Q: What does r²SCAN+rVV10 give for the ligand transfer F* + AlCl(CH3)2 → CH3* + AlFCl(CH3), which hands CH3 to a top Zn atom (originally bonded to 5 F; already with 1 CH3 in place of as many F) on ZnF2(110) slab (surface unit cell of 1.65 nm²)?
A: The q_TS(Zn) of the reacting atom (Bader) is 0.98 e, the q_TS(F) of the reacting atom (Bader) is -0.86 e, the q_TS(Al) of the reacting atom (Bader) is 2.47 e and the q_TS(C) of the reacting atom (Bader) is -0.65 e.

Task: estimate the DD-PBE0 on HSE06 geometries result for Os replacing Si in alpha-quartz O2Si (#154) (charge -1, spin 3/2, about C2 symmetry, nucleus: O with 1 Si at 1.60 Å and 1 Os at 1.94 Å, 1.94 Å from the atom with the most spin, mean of 2 alike).
Answer: ¹⁷O isotropic hyperfine coupling constant -1.18 MHz, ¹⁷O dipolar hyperfine coupling T (A∥ = a_iso + 2T) 4.27 MHz and Voronoi atomic spin population ρ 0.154 electrons

Task: estimate the ωB97M-V/SMD//B3LYP-D4 result for the aqueous cleavage of the Si-O bond of Si(OSi(OH)3)F2-OSi(OH)3 (a cluster model of SiO2) by acid hydrolysis with H3O⁺ (3 further explicit waters, etchant at 1 mol/L, an alternative to the lowest path found, associative path) (remark: this method missed its lab check; probably too high, as the hydronium must stay beside the bond).
Answer: Gibbs free energy barrier at 25 °C (largest rise from the reactants or any preceding minimum) 78.2 kJ mol⁻¹

Q: What does r2SCAN give for zinc-blende SiC (3C, F-43m) with 3.12% Mn substitution on the Si sublattice (1.5×10²¹ dopants/cm³) (periodic doping, neutral charge state, lattice vectors held at pristine r2SCAN values, -43m symmetry at the dopant) (remark: not checked against measurements)?
A: The mean NN distance d_NN of Mn is 1.961 angstrom, the shift of Mn away from its nominal lattice site is 0.00 angstrom, the supercell magnetic moment per dopant atom is 3 μ_B and the mean NN distance d_NN of the replaced atom (undoped host) is 1.887 angstrom.

Q: What does RPBE//rev-vdW-DF2 give for the reaction N2* → 2 N* on Si-terminated tetragonal WSi2(112) precovered with 14.5 Si per nm² (1.24 nm² surface supercell) (remark: not checked against measurements; the surface itself rearranges; the layer rearranges into a lower form than its reference; an adsorbed state may be short-lived; the search may have missed a lower arrangement of the layer)?
A: The reaction energy E_rxn, non-interacting separate adsorbates is -2.40 eV.

Q: What does optB88-vdW//rev-vdW-DF2 give for the reaction Si3H8* → SiH3SiH2SiH2* + H* on Si-terminated IrSi(011) (axes b < a < c) precovered with 2.5 CH2CHCH2 per nm² (1.57 nm² cell) (remark: the same calculation in rev-vdW-DF2 missed its lab check on clean surfaces' barriers; it may split as it lands; the saddle has no imaginary mode on a rigid slab; the layer rearranges into a higher form than its reference, and a lower one may exist; the saddle is mainly another motion than the bond's breaking)?
A: The barrier height from the adsorbed reactant to the transition state is 0.48 eV.

Q: What does HSE06 give for Os replacing Hf in m-HfO2 (charge 0, spin 1, about C1 symmetry, nucleus: Hf with 7 O at 2.04 to 2.29 Å, 3.35 Å from the atom with the most spin, mean of 2 alike) (remark: hardly checked against measurements for such a metal; the isotropic part lacks core polarization)?
A: The ¹⁷⁷Hf principal hyperfine coupling constant (smallest in magnitude) is 7.57 MHz, the hafnium-177 hyperfine interaction tensor eigenvalue with the middle absolute value is 7.87 MHz and the ¹⁷⁷Hf principal hyperfine coupling constant (largest in magnitude) is 9.12 MHz.

Q: What does RPBE give for intergranular diffusion of S along the Σ9 (114)[1-10] symmetric tilt boundary in fcc Ir (remark: the same calculation in r2SCAN missed its lab check)?
A: The relative energy of substitutional S, referenced to the most stable S state there is 0.08 eV, the relative energy of the substitutional S–vacancy pair on Ir sites, referenced to the most stable S state there is 0.22 eV and the excess energy of interstitial or interstitialcy S over the most favorable S state there is 0.00 eV.

Q: What does r²SCAN-D4//ωB97X-D3(BJ) give for the gas-phase dissociative electron attachment e⁻ + Ti(CH2Ph)Cl3 → TiCl3 + CH2Ph⁻ (remark: not checked against measurements)?
A: The thermochemical threshold at 0 K is 1.13 eV.

Task: estimate the optB88-vdW//rev-vdW-DF2 result for Mo(C6H6) on (110)-oriented tetragonal MoSi2 with a mixed Mo/Si terminating layer (remark: the same calculation in rev-vdW-DF2 missed its lab check).
Answer: ΔE_f (vs. Mo(s), CH4(g), H2(g)) 5.70 eV

Q: What does r²SCAN-D4//ωB97X-D3(BJ) give for the gas-phase metathesis (MeCp)PtMe₃ + TiCl4 → (MeCp)PtMe₂Cl + Ti(CH3)Cl3 (remark: not checked against measurements)?
A: The ΔH‡ (298 K, singlet path, vs. separated reactants) is 164.1 kJ mol⁻¹.

Q: What does optB88-vdW//rev-vdW-DF2 give for AlH3(N(CH3)3)/Mo(110) precovered with O at a density of 10.7 nm⁻² (1.12 nm² surface supercell) (remark: the same calculation in rev-vdW-DF2 missed its lab check on clean surfaces; the layer rearranges into a higher form than its reference, and a lower one may exist; an adsorbed state may be short-lived; it may split as it lands; the layer has a lower arrangement that the search missed)?
A: The adsorption energy (negative values indicate binding) is -2.53 eV and the change in adsorbate binding energy from the clean surface (positive = weakened, negative = strengthened) is 0.89 eV.